Formula & Space group & Theory & Remark & Formation energy [eV atom⁻¹] \\
\hline
tetragonal PbZnP₂ & P4̄m2, No. 115 & DFT-r2SCAN & - & -0.08 \\
Ge3Si6C & Cm & DFT-HSE06 & - & 0.21 \\
cubic Co₃MnSe₄ & P4̄3m, No. 215 & DFT-HSE06 & doubtful & -0.68 \\
tetragonal PdBaSiGe₂ & I4mm, No. 107 & MACE-MPA-0 (machine-learned potential) & - & -0.53 \\
monoclinic Ag₂BaSiTe₃Se & Cm, No. 8 & rev-vdW-DF2 & - & -0.58 \\
orthorhombic ordered Sc₀.₅In₀.₅N & Pmmn, No. 59 & PET-OMAD-S (machine-learned potential) & - & -0.94 \\
monoclinic Au₄Ag₂Mg₃Ca₃ & Cm, No. 8 & PET-OMat-S (machine-learned potential) & - & -0.56 \\
tetragonal PtMgSrGe₂ & I4̄m2, No. 119 & r2SCAN+SOC & - & -0.69 \\